Calculated properties

WTiC2 [P-6] by DFT-HSE06 -> calculated band gap 0.00 eV
Rb3HCl2 [P-3m1] by DSH -> calculated band gap 6.56 eV
Ti3Ru5 [P-6m2] by r2SCAN-L -> calculated band gap 0.00 eV
HfZr2SiO8 [P-42m], on the lattice of HfZr2TiO8 by RS-DDH -> calculated band gap 5.83 eV
La4SnSe3 [I4/mmm], +0.8% uniaxial strain along [100] by DFT-HSE06 -> calculated band gap 0.00 eV
InBrI2 [P-1] by r2SCAN+D3(BJ)+SOC -> calculated band gap 2.14 eV
alpha-Ti [P63/mmc], +1.5% biaxial strain in the (10-10) plane by HSE03 -> calculated band gap 0.00 eV [observed: unstrained Ti (P63/mmc): band gap = 0 eV (a metal, no gap)]
BaIr [R-3m], at 8 GPa by DFT-PBEsol -> calculated band gap 0.00 eV
zinc blende GaN, -2.4% biaxial strain in the (001) plane by rMS-RPBEl -> calculated band gap 1.74 eV [observed: unstrained GaN (zincblende, F-43m): band gap = 3.23 eV (298 K)]
Ti3W5 [Cmmm] by DFT-HSE06 -> calculated band gap 0.00 eV
Pt8Pd2ZnHg [I4/mmm] by DFT-r2SCAN -> calculated band gap 0.00 eV
fluorite-type SrF2 by DFT-HSE06 -> calculated band gap 9.05 eV
NaCuSe [Cmcm], at 4 GPa by DFT-r2SCAN -> calculated band gap 1.64 eV
SNF [P-42_1c] by DD-r2SCANH -> calculated band gap 6.54 eV
Hf2Sn2Se5S3 [Cm] by HSE06+D3(BJ) -> calculated band gap 1.27 eV
SnGeSi4 [I-4m2], -2.25% biaxial strain in the (001) plane by DFT-HSE06 -> calculated band gap 0.66 eV